compound  symmetry  system  method  remark  result
gaseous Zn(OSiMe3)2  -  name: bis(trimethylsiloxo)zinc  B2GP-PLYP-D3(BJ)//ωB97X-D3(BJ)  not checked against measurements  vertical ionisation energy (VIE) 9.94 eV; adiabatic ionization energy 8.94 eV; adiabatic electron affinity EA_ad 0.71 eV; vertical photodetachment energy of the anion 2.27 eV
gaseous bis(tert-butyl)tellurium (Te(tBu)2)  -  C atom (bonded to 3 C and Te; one of 2 alike), isolated molecular species  r2SCAN+rVV10  -  minimum bond distance r_min(C–C) 1.52 Å; upper end of the C–C bond-length range 1.53 Å; interatomic distance between bonded C and Te atoms 2.21 Å
defect complex of W_Ga and H near the interface of amorphous Al2O3 on amorphous InGaZnO4  -  d_int = 0.5 Å (in a-InGaZnO4, from interface #1)  HSE  one site in one model; shallow levels aren't counted; the passivant doesn't stay bonded at the defect; includes a wider rearrangement of the stack  charge state stable throughout the band gap of amorphous InGaZnO4 4 e
bare (0001) face of ruthenium  -  (cyclopentadienyl)tris(dimethylamido)hafnium adsorbed on a full inhibitor layer of acetylacetone (enol) (bound by Hacac → C5H7O2* + ½ H2; 2.5 per nm²), less one molecule per cell,, 1.57 nm² supercell  r2SCAN+rVV10  -  closest H···Ru contact, H of the molecule to Ru of the surface 2.44 Å; Δz of the precursor's Hf from the undisturbed layer's top heavy atom, positive above it 2.5 Å; net Bader charge of the adsorbed molecule 0.04 e
gas-phase dissociative ionization e⁻ + WO2(OH)(OtBu) → WO2(OH)⁺ + OtBu + 2 e⁻  -  -  ωB97M-V//ωB97X-D3(BJ)  not checked against measurements  thermochemical onset at 0 K 14.00 eV
amorphous Ta2O5 surface bearing 4.7 OH groups per nm²  -  reaction O-[C3H9Si]* + MoO2Cl2 → O-MoOCl2(O[C3H9Si])* at a full inhibitor layer of (dimethylamino)trimethylsilane (bound by SiMe3(NMe2) + H* → SiC3H9* + C2H7N; 3.9 per nm²), 1.27 nm² supercell, gas pressure 10 Pa  transition-state theory on optB88-vdW//r2SCAN+rVV10  not checked against measurements; one patch of a glass that a learned potential made; the slab has a lower form; with estimated vibrations  activation energy for reaction out of the adsorbed state from the Arrhenius equation at 400 °C 2.36 eV; log10(k/s⁻¹) from the adsorbed state at 400 °C -6.8; log10 of the rate constant of the reverse reaction in s⁻¹ at 400 °C 1.4; log10 of the forward turnover frequency in s⁻¹ at 400 °C, neglecting the reverse reaction -16.2
otherwise H-terminated Ge(001)-(2×1)  -  reaction SiH2Cl2(g) → SiH2Cl* + Cl* (dissociative adsorption; SiH2Cl goes to the Ge atom and Cl to the Si atom) at the two atoms of one dimer (bare Ge and bare Si), 2.56 nm² surface cell  transition-state theory on HSE06-D3(BJ)//r2SCAN+rVV10  r2SCAN+rVV10 missed its lab check on barriers; a barrierless path may exist  log rate (base 10, s⁻¹ per free site) with the gas at 1 Torr as the initial state, at 300 °C 3.8; log rate (base 10, s⁻¹ per free site) with the gas at 1 Torr as the initial state, at 400 °C 3.4; log rate (base 10, s⁻¹ per free site) with the gas at 1 Torr as the initial state, at 500 °C 3.2; log10 of the rate constant in s⁻¹ from the adsorbed state at 300 °C 10.8; log10 of the rate constant in s⁻¹ from the adsorbed state at 400 °C 10.9; log10 of the rate constant in s⁻¹ from the adsorbed state at 500 °C 11.0
regular O atom (as a self-trapping site) near the interface of amorphous HfO2 on amorphous In3GaZn2O8  -  6.2 Å into the amorphous HfO2 from interface 2, at a site bonded to 2 Hf, Fermi level at the VBM of amorphous In3GaZn2O8  HSE  one site in one model; not checked against measurements  formation energy relative to the as-built neutral site at charge +2 -2.05 eV; formation energy relative to the as-built neutral site at charge +1 -0.80 eV; formation energy relative to the as-built neutral site at charge 0 0.00 eV
reaction TiCl4* + Si* → TiCl3* + SiCl* on Si/Ti-terminated C54-TiSi2(131) (axes a < b < c)  -  -  rev-vdW-DF2  this method puts whole depositions too far uphill  reaction energy with each species adsorbed separately 0.02 eV
c-Si  -  silver–hydrogen complex (Ag(Si)–H(i)), charge -1, spin 1/2, about Cs symmetry, nucleus: H with 1 Si at 1.55 Å and 1 Ag at 1.76 Å, part of the defect, 2.92 Å from the atom with the most spin  DD-PBE0 on HSE06 geometries  not fully relaxed  ¹H isotropic hyperfine coupling constant -1.26 MHz; ¹H dipolar hyperfine coupling T (A∥ = a_iso + 2T) -1.39 MHz; spin-up minus spin-down electron count in the atom's Voronoi cell 0.022 electrons
amorphous In-Ga-Zn oxide (In:Ga:Zn = 1:3:6)  -  Ga atom (with a share of the trapped electrons; neighbours O at 1.79, 1.85, 1.87 and 1.93 Å; nearest metal In at 3.05 Å; 2.28 Å from the defect) at an O vacancy (charge 0; the missing O was bonded to 2 In, 1 Ga and 1 Zn; nearest metals Zn at 1.8 Å, In at 1.8 Å, Ga at 2.3 Å, In at 2.6 Å and Zn at 3.3 Å)  r²SCAN  a learned potential made the glass; it may ionize in a larger cell  increase in s-electron count within the atomic sphere relative to the same atom without the defect 0.05
atomic Cl adsorbed on Mo/Si-terminated tetragonal MoSi2(110)  -  -  detailed balance with unit sticking on r2SCAN+rVV10//rev-vdW-DF2  the same calculation in rev-vdW-DF2 missed its lab check on binding energies  log10 of the thermal desorption rate constant k_des in s⁻¹ at 200 °C -25.4; log10 of the thermal desorption rate constant k_des in s⁻¹ at 300 °C -18.6; log10 of the thermal desorption rate constant k_des in s⁻¹ at 400 °C -13.7
AlRh  Pm-3m  Al_Rh at the (110) APB, R = 1/2[1-11], after in-plane sliding away from the ideal structure  PBEsol on r2SCAN geometries  not checked against measurements  segregation energy at the site closest to the fault plane (negative = bound) -1.350 eV
amorphous In-Ga-O with In:Ga = 1:1  -  O atom (bonded to 2 In and 2 Ga at 1.88 to 2.40 Å), defect-free, melt-quenched sample 4  r²SCAN  such values missed their lab check; a learned potential made the glass  ¹⁷O quadrupolar coupling constant C_Q -2.09 MHz; asymmetry parameter η of the electric field gradient tensor 0.26
polar Pca2₁ ZrO2 containing Al on 12.5% of cation sites together with compensating O-site vacancies on 3.12% of O sites  -  stress-free, one Zr28Al4O62 SQS, homogeneous ferroelectric reversal, oxygen shifting across the cation planes via the Pbcm phase  LDA  the same calculation in r2SCAN+rVV10 missed its lab check; the polar phase is strongly distorted; real films switch at far lower fields  intrinsic coercive field from the maximum slope of the switching path, forward 18.8 MV/cm; intrinsic coercive field for backward switching, from the steepest slope of the energy path 14.8 MV/cm
the 180° domain wall on (010) in polar orthorhombic (Pca21) ZrO2  -  with the tetragonal pattern kept and the polar layers shifted by half a cell, at -3% biaxial strain across the polar axis  r2SCAN+rVV10  not checked against measurements  calculated E_gap (of a single domain, on the supercell's k-mesh) 4.30 eV; calculated E_gap (with the walls, on the supercell's k-mesh) 4.26 eV; VBM energy measured from the VBM of a single domain 0.06 eV; conduction band edge energy referenced to the single-domain conduction band edge 0.02 eV
ordered In0.75Al0.25As  P-43m  phosphorus on the indium site (P(In)), ordered alloy  r2SCAN+rVV10 with HSE06 band edges  -  zero-phonon line energy E_ZPL for capture of a hole by the defect with charge +1 0.58 eV; E_rel (h⁺ capture at q = +1) 0.19 eV; average vibrational quantum for hole capture by a center of charge +1 24 meV; lower bound on the Huang–Rhys factor S for hole capture in charge state +1 8.0; classical hole capture barrier (q = +1) 0.20 eV; full width at half maximum of the emission band at 300 K for hole capture at charge +1 0.24 eV
the gas-phase dissociative ionization e⁻ + AlCl2(OCH2CF3) → AlCl2 + OCH2CF3⁺ (rearranged) + 2 e⁻  -  -  r2SCAN-D4//ωB97X-D3(BJ)  not checked against measurements  thermochemical onset at 0 K 12.73 eV
F at the symmetric Σ9 (221)[1-10] tilt GB in Mo (bcc)  -  interstitial site, solute coverage 1.12 atoms/nm²  r2SCAN + Landauer transport  this method missed its lab check on pure metals' clean boundaries; may not be converged  solute-induced increase in specific grain boundary resistance -0.010 fΩ m²; area-specific resistance 0.884 fΩ m²; 1 − T̄ (T̄ = mean electron transmission probability) 51.4 %; Landauer–Büttiker conductance per unit area 0.5816 ×10¹⁵ S/m²
a shorted capacitor of tetragonal (P4mm) PbTiO3 (001) between VN(001) electrodes  -  17 cation planes thick, ending in TiO2, rock-salt VN strained to fit the film, abrupt single-domain model, planes counted from the interface that the polarization points away from  r2SCAN+rVV10  not checked against measurements; the electrode is strained by up to 5.3%  average cation Bader charge in cation layer 7 2.30 e; average cation Bader charge in cation layer 8 1.43 e; average cation Bader charge in cation layer 9 2.30 e; average cation Bader charge in cation layer 10 1.43 e; average cation Bader charge in cation layer 11 2.29 e; average cation Bader charge in cation layer 12 1.43 e
a-InGaZnO (In:Ga:Zn = 3:2:1)  -  H atom (of a hydroxyl; nearest O at 0.984 and 1.76 Å; its O has In at 2.04 Å (which has 5 O), In at 2.16 Å (6 O)) at interstitial H (charge -1; as a hydroxyl; nearest metals In at 2.6 Å, In at 2.7 Å, In at 2.9 Å, In at 2.9 Å and Ga at 3.2 Å)  r²SCAN  such values missed their lab check, which had only other elements; a learned potential made the glass; it may ionize in a larger cell; metals trap two of the electrons, and in HSE06 such forms are almost never as stable as charge +1  ²H quadrupole coupling constant C_Q 0.231 MHz; asymmetry parameter η of the electric field gradient tensor 0.09
amorphous InGaZnO4 of low density (4.75 g/cm³)  -  In atom (neighbours O at 2.07, 2.13, 2.13, 2.17 and 2.17 Å; nearest metal Ga at 2.98 Å; 4.66 Å from the defect) at an O vacancy holding one H (charge 0; as H on metal; the missing O was bonded to 2 Ga and 1 Zn; nearest metals Zn at 1.7 Å, Ga at 1.7 Å, Ga at 2.7 Å, Ga at 3.6 Å and In at 3.8 Å)  LAK on r2SCAN geometries  a learned potential made the glass; it may ionize in a larger cell; this form is never the stable one in HSE06  s-projected atomic spin population (PAW sphere) 0.003 electrons; l = 1 projected spin population in the atom's PAW augmentation sphere -0.002 electrons; nd↑ − nd↓ in the atom's PAW sphere 0.000 electrons
an O vacancy holding one H in amorphous In-Ga oxide (In:Ga = 1:2)  -  charge -1, with H bonded to Ga at 1.62 Å, Ga at 1.79 Å, and 2.60 Å from the nearest O  r²SCAN  a learned potential made the glass; this method's wavenumbers just missed their lab check  highest harmonic vibrational frequency of H 1852 cm^-1; Bader charge on H -0.47 e
HfO2-covered Si(001)  -  Si atom (bonded to 3 Si at 2.32 to 2.35 Å and 1 Sb at 2.60 Å; bonded to the added Sb; 1.9 Å into the Si from the interface) at a Si dangling bond (backed by three Si) with Sb in place of the Si (charge 0; 0.3 Å into the Si from the interface) in a stack  HSE  one small model of the interface  net charge on Si from ground-state IAO population analysis -0.07 e
β-Si3N4(0001) with surface densities of 6.0 nm⁻² for NH2 and 6.0 nm⁻² for NH  -  band of the rock of CH3 bonded to C (the lower in wavenumber of 2 such; 2 modes per cell) at the reacting site after the step N-H* + Hf(MeCp)2Me(OMe) → N-Hf(MeCp)2(OMe)* + CH4, cell area 1.5 nm²  rev-vdW-DF2  such values missed their lab check in r2SCAN+rVV10; the product may have lower forms  intensity-weighted centroid of the harmonic frequencies 962 cm^-1
hydroxylated (111) surface of MgO with a bridging OH coverage of 13.1 nm⁻²  -  -  PBEsol ΔSCF on r2SCAN+rVV10 geometries  -  BE(O 1s) relative to E_vac for interior atoms ~3 Å beneath the surface (single-line experimental calibration) 532.36 eV
interstitial H in a stack of amorphous HfO2 and amorphous SiO2 between TiN(001) electrodes with 1.7 more O per nm²  -  10.9 Å from the electrode's outer plane at interface 1 (with the amorphous HfO2) and 1.4 Å from the boundary between the oxides, in the amorphous HfO2, 8.6×10¹³ per cm²  LAK  one site in one model; the charge is unsure  stable charge state for EF at the electrode Fermi level -1 e
N vacancy near the interface of Al0.25Ga0.75N strained in-plane to the GaN(0001) lattice  -  d = 1.6 Å from interface 1 into GaN, (0001) Ga-face of GaN abutting Al0.25Ga0.75N, NN: 4 Ga  HSE  one site in one model  total spin moment in charge state +3 0.00 Bohr magnetons; shortest Ga···Ga separation across the vacancy, charge state +3 3.87 Å
gas-phase reaction SnMe3(OEt) → SnMe3(OH) + C2H4  -  -  transition-state theory on PBE0-D3(BJ)  not checked against measurements  log10 k_uni (s⁻¹) in the high-pressure limit at 200 °C -14.1; log10 k_uni (s⁻¹) in the high-pressure limit at 300 °C -9.2; log10 k_uni (s⁻¹) in the high-pressure limit at 400 °C -5.8
RuSi  Pm-3m  B trapped at a vacancy of Si, B next to 4 Ru and 1 Si  PBEsol on rescaled r2SCAN geometries  not checked against measurements  interstitial B–vacancy binding energy without zero-point correction (positive = attractive) 1.68 eV; B–vacancy binding energy (relative to interstitial B, positive for attraction, with r2SCAN ZPE correction) 1.72 eV
Au substituting for Mo in free-standing monolayer 2H-MoSe2  -  -  r2SCAN+rVV10  a lower bound, as the guest's own compounds aren't counted; not checked against measurements  E_form of the neutral defect, Mo-rich, Au reference: fcc bulk 5.62 eV; E_form of the neutral defect, Se-rich, Au reference: fcc bulk 3.58 eV
amorphous In-Ga oxide (In:Ga = 2:1)  -  O atom (bonded to 2 In and 1 Ga at 1.80 to 2.19 Å), defect-free, quenched sample 1  r²SCAN  such values missed their lab check; a learned potential made the glass  ¹⁷O quadrupolar coupling constant C_Q 5.03 MHz; asymmetry parameter η of the electric field gradient tensor 0.23